Task: estimate the PBE result for ordered Na0.25Li0.75Ge2N3 (Cm).
Answer: electron band mass 0.29 m_0

Q: What does PBE give for Ag3 Li4 Na1 S4 (P-43m)?
A: The B0 is 47 GPa.

Q: What does MACE-MPA-0 (machine-learned potential) give for Al6 As3 N2 P1 (P31m)?
A: The B0 is 95 GPa.

Q: What does PBEsol give for ordered Sn0.5Si0.125Ge0.375 (Pm)?
A: The density of states N(E) averaged over approximately EF ± 0.4 eV is 0.054 states/eV per atom.

Q: What does PBE give for Co1 La2 Ni1 (R3m)?
A: The density of states N(E) averaged over approximately EF ± 0.2 eV is 1.242 states/eV per atom and the average Fermi velocity is 2.045 10⁵ m/s.

Q: What does HSE06 give for the (11-20) facet of ordered Cd0.5Hg0.5S0.5Se0.5 (R3m) (thickness t = 8.6 Å)?
A: The VBM depth below vacuum is 6.24 eV.

Task: estimate the RPBE result for a neutral Ga-on-P antisite in GaAlPN (Pmm2) (32-atom cell, from the pure elements) (remark: doubtful: it includes the strain energy of another functional's geometry).
Answer: E_f 2.62 eV

Q: What does PBE give for a neutral O vacancy in corundum-type V2O3 (R-3c) (40-atom cell)?
A: The density of states N(E) averaged over approximately EF ± 0.4 eV is 0.859 states/eV per atom, the total spin moment ms of the cell is 0.004 Bohr magnetons and the largest single-site spin moment (m_max) is 1.125 Bohr magnetons.

Task: estimate the PBE+D3(BJ) result for a sheet of CdCl2-type NiCl2 (R-3m) (3 layers).
Answer: ⟨dNN⟩ 2.386 Å, thickness d from the bottommost to the topmost atom 14.11 Å and average layer-to-layer distance 5.740 Å

Task: estimate the GLLB-SC result for ordered Mo0.25W0.75Se0.5Te1.5 (Pmm2).
Answer: electron band mass 0.59 m_0

Q: What does PBE+U give for a freestanding sheet of Cl6 Fe1 Sc1?
A: The largest single-site spin moment (m_max) is 4.116 Bohr magnetons.

Q: What does PBE+D3(BJ) give for zinc replacing indium in ordered In0.5Ga0.5S (R3m) (on 1 of 7 sublattice sites)?
A: The calculated maximum gap around the Fermi energy is 0.755 eV and the calculated gap between the highest occupied and lowest unoccupied levels is 0.000 eV.